DFT results

Ta2NbC3 (#71), (001) face, 4.7 Å film
functional: DFT-r2SCAN
surface energy per unit area: 3.72 J m⁻²

NaC (#142), (110) face, 11.8 Å film
functional: AM05
remark: doubtful: it includes the strain energy of another functional's geometry
surface energy per unit area: 0.46 J m⁻²

LuAl3 (#194), (0001) face, 4.6 Å film
functional: DFT-r2SCAN
surface energy per unit area: 1.28 J m⁻²

orthorhombic PtSi (#62), (001) face, 11.8 Å film
functional: optB88-vdW
remark: doubtful: it includes the strain energy of another functional's geometry
surface energy per unit area: 1.58 J m⁻²